Ca3Tl5Cl12 [#189] by r2SCAN+rVV10 → density of states at the Fermi energy 0.26 per eV per atom